Formula  System  Method  Remark  Result
Hf0.5Zr0.5O2/SiO2/Si(001)  Zr atom (bonded to 6 O at 2.03 to 2.28 Å and 1 H at 2.05 Å; bonded to the added H; 5.0 Å into the amorphous Hf0.5Zr0.5O2 from the SiO2/Hf0.5Zr0.5O2 interface nearest the channel's upper face) at interstitial H (charge -1; 4.7 Å into the amorphous Hf0.5Zr0.5O2 from the SiO2/Hf0.5Zr0.5O2 interface nearest the channel's lower face) in a stack  PBEsol ΔSCF on HSE06 geometries  atoms' shifts narrowly missed their lab check; one small model of the interface; without the defect, a final state kept from drawing electrons into an empty level; a final state kept from drawing electrons into an empty level  defect-induced shift in the Zr 3d binding energy of the same atom -0.32 eV; Zr 3d ΔBE, initial-state part (with defect minus without, same atom) -0.23 eV; screening part of the defect-induced Zr 3d core-level shift (same atom, with vs. without the defect) -0.09 eV
a-ZrO2-coated a-Al2O3  Zr atom (bonded to 6 O at 2.00 to 2.40 Å and 1 Al at 3.20 Å; 2.0 Å from the defect's centre; 0.4 Å into the amorphous ZrO2 from the interface) at an O vacancy (charge +1; spin moment 1 μB; 0.5 Å into the amorphous Al2O3 from the interface) in a stack  PBEsol ΔSCF on HSE06 geometries  atoms' shifts narrowly missed their lab check; one small model of the interface; the mean of any spin-split line  defect-induced shift in the Zr 3d binding energy of the same atom -0.20 eV
o-phase Hf0.5Zr0.5O2(100) on an amorphous SiO2 layer  Zr atom (bonded to 6 O at 2.09 to 2.29 Å; 2.1 Å from the defect's centre; 4.1 Å into the orthorhombic Hf0.5Zr0.5O2 from the interface) at an O vacancy (charge 0; 3.0 Å into the orthorhombic Hf0.5Zr0.5O2 from the interface) in a stack  HSE06 ΔSCF  atoms' shifts narrowly missed their lab check; one small model of the interface; the alloy is an ordered stand-in  defect-induced shift in the Zr 3d binding energy of the same atom -0.75 eV